Calculated properties

crystal; symmetry; case; method; remark; result
Fe4CoIn5; P4/mmm; -; SevenNet-l3i5 (machine-learned potential); -; volume 15.9 Å³/atom
MgCd₄S₄Te; R3m, No. 160; +1.2% axial strain in the [0001] direction; GGA-PBEsol; -; volume 26.1 Å³/atom
CuHg₂InS₄ (copper mercury indium sulfide); Cm, No. 8; ε_biax = -2.4% in the (100) plane; vdW-DF-C09; -; computed band gap 0.00 eV
Zr₂Co₂Ni intermetallic; Immm, No. 71; ε_biax = -0.8% in the (001) plane; GGA-PBEsol; -; volume 14.5 Å³/atom
KLiZn₃O₄ (potassium lithium zinc oxide); Cm, No. 8; ε_biax = +1% in the (001) plane; PET-MAD-S 1.6 (machine-learned potential); -; volume 12.3 Å³/atom
Mg₄IrPtAl₂ intermetallic; P6̄m2, No. 187; -; GGA-PBEsol; -; formation energy -0.59 eV/atom
CdHgSSe; P3m1, No. 156; ε_biax = -1.6% in the (0001) plane; HSE06; -; computed smallest direct gap 0.724 eV
LaAlTeSe; Pm, No. 6; -1.5% axial strain in the [010] direction; HSE06; -; "computed smallest direct gap 1.206 eV; energy relative to the unstrained cell 1.439 meV/atom; uniaxial stress, positive in tension -1.118 GPa"
Fr₃HCl₂; P3̄m1, No. 164; -; GGA-PBEsol; -; volume 40.1 Å³/atom
La₂S₂HF; Pmma, No. 51; -; HSE06; -; volume 18.8 Å³/atom
MnCoPd2Ni8; P-1; +2.4% biaxial strain in the (001) plane; HSE06; -; "density of states within about 0.4 eV of the Fermi level 0.243 states/eV per atom; spin polarisation near the Fermi level -13.86 %; largest spin moment on one atom 4.059 μB"
TiSe₂ (titanium selenide); Pa3̄, No. 205; -; LDA; -; "density of states within about 0.4 eV of the Fermi level 0.970 states/eV per atom; shear modulus (Hill average) 34.18 GPa; Young's modulus (Hill average) 92.18 GPa; Poisson's ratio (Hill average) 0.348; longitudinal speed of sound in a polycrystal 5.099 km/s; transverse speed of sound in a polycrystal 2.460 km/s"
Mo₃Pt₂ intermetallic; P6₃/mmc, No. 194; -; SevenNet-0 (machine-learned potential); -; formation energy 0.25 eV/atom
Pt5CdSi; P4/mmm; -; HSE06; without LO-TO splitting; highest zone-center phonon 368 cm-1
CsPdO₆Br; P312, No. 149; ε_biax = +2.25% in the (112̄0) plane; DD-r²SCANH; -; computed band gap 3.81 eV
langasite-type Sr₃Al₃Si₂NbO₁₄; -; -; CHGNet 0.3.0+D3(BJ) (machine-learned potential); -; "elastic constant C44 45.19 GPa; Poisson's ratio (Hill average) 0.310; longitudinal speed of sound in a polycrystal 6.118 km/s; transverse speed of sound in a polycrystal 3.210 km/s; elastic Debye temperature 456.1 K"